crystal  space group  case  theory  remark  result
ordered Hg0.4Cd0.6Se0.2S0.8 (100) surface  I-4m2, No. 119  Hg2Cd3SeS4-terminated, with Hg2Cd3SeS4 beneath, from the bulk band edges  hybrid DFT (HSE06)  -  electron affinity 5.1 eV
Cu2MgSiSe3.583S0.417  Pmn2_1, No. 31  random solid solution  hybrid DFT (HSE06)  -  calculated band gap 2.2 eV
MgTe2O5  Pbcn, No. 60  hydrogen in an interstitial position, in the growth environment that most promotes this defect  r²SCAN with HSE06 band edges  further charges may be stable  formation energy (E_F = E_g/2) 1.12 eV
ordered Hf0.5Zr0.5O2  Pc, No. 7  defect pair of a substitutional gallium impurity at the hafnium site and a substitutional lanthanum impurity at the zirconium site, chemically ordered alloy  PBE0  some electrons of Ga_Hf–La_Zr(-4) may be the host's own; the host may rearrange around Ga_Hf–La_Zr(-4); some electrons of Ga_Hf(-3) may be the host's own; the host may rearrange around Ga_Hf(-3)  E_b (> 0 is attractive) for Ga_Hf^3- + La_Zr^- ⇌ (Ga_Hf–La_Zr)^4- -0.23 eV
Sn2Al2Ca2O9  Pbcn, No. 60  calcium vacancy, in the growth environment that most promotes this defect  r²SCAN with HSE06 band edges  -  charge-state +2 formation energy (E_F at the VB maximum) 3.34 eV; charge-state -1 formation energy (E_F at the VB maximum) 5.78 eV; charge-state -2 formation energy (E_F at the VB maximum) 7.86 eV
Hf3Sr2O8  C2/m, No. 12  substitutional lanthanum impurity at the strontium site  r²SCAN with HSE06 band edges  further charges may be stable  trap level E_t − E_v (+/0) 5.29 eV; trap depth E_c − E_t (+/0) 0.67 eV
Cd2TeSe  P-4m2  Cd vacancy  r²SCAN+rVV10 with HSE06 band edges  further charges may be stable  emission FWHM at 300 K for hole capture in charge state -1 0.22 eV
Ga2Al2As2O9  Pbam  Ge on As's site  hybrid DFT (HSE06)  -  trap level E_t − E_v (+/0) 1.20 eV; trap depth E_c − E_t (+/0) 3.79 eV; trap level E_t − E_v (0/−) 2.13 eV; trap depth E_c − E_t (0/−) 2.86 eV
Mn3Sn2  Pnma  (101) surface, ending in Sn over 2 Mn  DFT (r2SCAN)  -  tensile surface stress τ averaged over in-plane directions 0.1 N/m
DyNa3Cl6  P2_1/c, No. 14  dysprosium on the sodium site, site 4e, (x, y, z) = (0.21, 0.09, 0.74), μ limit with the lowest defect E_form  r²SCAN+rVV10 with HSE06 band edges  -  formation energy (E_F = E_g/2) -2.09 eV
Sc6TeO12  R-3, No. 148  substitutional magnesium impurity at the scandium site  r²SCAN with HSE06 band edges  further charges may be stable  free-to-bound emission linewidth at 300 K (electron capture in charge state 0) 0.69 eV
ordered GaAs0.25P0.75  P-43m, No. 215  self-trapped electron polaron  DFT (r2SCAN)  no self-trapped carrier was found  polaron self-trapping energy 0.00 eV